- F on O's site in amorphous InGaZnO4 of low density (5.53 g/cm³), at an O site originally bonded to Ga at 1.91 Å, Zn at 2.01 Å, Zn at 2.03 Å, Zn at 2.19 Å: HISS (remark: a learned potential made the glass; not checked against measurements; one site in one model) O vacancy filling energy relative to ½F<sub>2</sub> (q = 0 empty, q = +1 filled, E<sub>F</sub> at the CBM, negative if exothermic) -4.97 eV, O vacancy filling energy relative to ½F<sub>2</sub> (q = +2 empty, q = +1 filled, E<sub>F</sub> at the CBM, negative if exothermic) -5.18 eV